Calculated properties

* antipolar Pbca-HfO2 with 12.5% of the host cations replaced by yttrium and 12.5% by niobium, 0 GPa, Hf24Y4Nb4O64 quasirandom supercell, single configuration: HSE06 on r2SCAN+rVV10 geometries (remark: not checked against measurements) calculated band gap (counting any defect levels) 4.43 eV
* Si2N2O [Cmc21], Ge migration by the interstitial mechanism, path: the lowest for long-range travel along one line, charge +2: DFT (r2SCAN) (remark: not checked against measurements) activation energy for migration under hydrostatic strain, volume change -1.5% 0.732 eV, activation energy for migration under hydrostatic strain, volume change +1.5% 0.633 eV, activation energy for migration under -2% biaxial strain in the (001) plane 0.767 eV, activation energy for migration under +2% biaxial strain in the (001) plane 0.608 eV, diffusion barrier under uniaxial [100] loading, strain -1% 0.652 eV, diffusion barrier under uniaxial [100] loading, strain +1% 0.713 eV
* bare Ru(0001), reaction TiCl4 → TiCl3* + Cl* at a full inhibitor layer of (dimethylamino)trimethylsilane (bound by SiMe3(NMe2) → SiC5H14N* + ½ H2; 1.9 per nm²), less one molecule per cell,, 1.57 nm² cell, gas at 10 Pa: transition-state theory on optB88-vdW//r2SCAN+rVV10 (remark: not checked against measurements; an unconfirmed saddle; the product can fall back, so it assumes a further step that takes 1 s; with estimated vibrations) log₁₀ of the net reaction rate per surface site (s⁻¹) at 150 °C, side reactions ignored -3.9, log₁₀ of the net reaction rate per surface site (s⁻¹) at 250 °C, side reactions ignored -3.0, log₁₀ of the net reaction rate per surface site (s⁻¹) at 350 °C, side reactions ignored -2.3
* AlF3···SiHCl3 precursor complex on the gas-phase silylation pathway to Al(SiCl3)F2 + HF, in the singlet electronic state: ωB97M-V//ωB97X-D3(BJ) (remark: not checked against measurements) relative enthalpy at 298 K (vs. separated reactants) -49.2 kJ/mol